Q: What does r2SCAN meta-GGA give for orthorhombic calcium palladium arsenide Ca4Pd5As5 (Cmcm, no. 63)?
A: The resistivity times mean free path along worst axis is 42.2 ×10⁻¹⁶ Ω m².

Q: What does r2SCAN meta-GGA give for Ni14PtCu (Amm2)?
A: The resistivity times mean free path along worst axis is 9.77 ×10⁻¹⁶ Ω m² and the spin polarisation of current is 59 %.

Task: estimate the r2SCAN meta-GGA result for monoclinic Sc6C2Se3S (C2/m, no. 12).
Answer: resistivity times mean free path along worst axis 41.3 ×10⁻¹⁶ Ω m²

Q: What does r2SCAN meta-GGA give for rhombohedral Mg-Ga-Al compound MgGa12Al7 (R-3, no. 148)?
A: The resistivity times mean free path along worst axis is 12.2 ×10⁻¹⁶ Ω m².